crystal & space group & method & result \\
\hline
La$_{4}$AuO$_{4}$I$_{3}$ & Amm2 & r2SCAN+rVV10 shifted to the HSE06 gap & refractive index extrapolated to infinite wavelength 2.36; electronic contribution to the dielectric constant 5.55; refractive index at 589 nm 2.49; birefringence in the long-wavelength limit 0.068; birefringence Δn at 589 nm 0.080; ν$_{d}$ 13 \\
KAuCl₄ & No. 14 & r2SCAN+rVV10 shifted to the HSE06 gap & refractive index extrapolated to infinite wavelength 1.95; electronic contribution to the dielectric constant 3.79; refractive index at 589 nm 2.05; birefringence in the long-wavelength limit 0.274; birefringence Δn at 589 nm 0.337; direct absorption edge (α = 1 μm⁻¹) 3.01 eV \\